PET-OMat-S (machine-learned potential) gives CaCuV4O12 (space group P-1, #2) (under biaxial strain of -0.75% in the (001) plane) an average volume per atom of 14.0 Å³/atom.